First-principles data

* complex of Nb(C2H5)(CH3)2Cl2 with Zn(C2H5)(CH3) formed when Nb(CH3)3Cl2 and Zn(C2H5)2 exchange ligands in the gas phase, singlet state: ωB97X-D3(BJ) Nb-C distance (bond that the reaction breaks) 4.08 Å, Nb-C Mayer bond order (bond that the reaction breaks) 0.00, Zn-C distance (bond that the reaction breaks) 3.30 Å, Zn-C Mayer bond order (bond that the reaction breaks) 0.03, Nb-C distance (bond that the reaction forms) 2.13 Å, Nb-C Mayer bond order (bond that the reaction forms) 1.07
* ligand redistribution Nb(CH3)3F2(g) + Al(CH3)3(g) → Nb(CH3)4F(g) + Al(CH3)2F(g): ωB97X-D3(BJ) Nb-C distance (new bond in the first product) 2.16 Å, Nb-C Mayer bond order (new bond in the first product) 1.08, Hirshfeld charge on the Nb in the first product 0.89 e, Al-F distance (new bond in the second product) 1.67 Å, Al-F Mayer bond order (new bond in the second product) 1.06, Hirshfeld charge on the Al in the second product 0.65 e